First-principles data

compound; system; method; remark; height of the departing fragment above its starting position at 162.95 fs [Å]; height of the departing fragment above its starting position at 220.01 fs [Å]; height of the departing fragment above its starting position at 279.72 fs [Å]; height of the departing fragment above its starting position at 339.57 fs [Å]
rearranged form of bare monoclinic HfO2(001), then modified (added HCl: 5.7 per nm²); recoil ejection of HfCl from the surface, 15.44 eV kick of the HfCl group as a whole away from the surface along its normal, attached through 5 Hf-O and 1 Hf-Cl bonds, Hf 2.21 Å below the topmost atom, 1.06 nm² cell at 0 K, one trajectory, fragment = kicked atoms with any co-departing ligands, minus dropped ones; r2SCAN molecular dynamics; may be off, as the trajectory didn't conserve energy well; 3.50; 4.00; 4.51; 5.01